DFT results

| crystal | case | method | remark | result |
|---|---|---|---|---|
| amorphous indium gallium zinc oxide with an atomic ratio of In:Ga:Zn = 4:2:3 | O atom (bonded to 4 In; 4.00 Å from the defect) at an O vacancy holding two H (charge +2; as one H on metal and a hydroxyl; the missing O was bonded to 3 In and 1 Zn; nearest metals In at 2.0 Å, Zn at 2.1 Å, In at 2.3 Å, In at 2.7 Å and Ga at 3.1 Å) | LAK on r²SCAN geometries | such values missed their lab check; a learned potential made the glass | quadrupole coupling C_Q of ¹⁷O -3.30 MHz |
| a-InGaZnO₄ (cooling rate 3 K/ps) | O atom (bonded to 1 Ga and 2 Zn; 2.72 Å from the defect) at an O vacancy (charge +2; the missing O was bonded to 2 Ga and 1 Zn; nearest metals Ga at 1.9 Å, Ga at 2.0 Å, Zn at 2.7 Å, Zn at 2.8 Å and Zn at 3.2 Å) | r2SCAN | such values missed their lab check; a learned potential made the glass | quadrupole coupling C_Q of ¹⁷O 5.33 MHz; field-gradient asymmetry η 0.49 |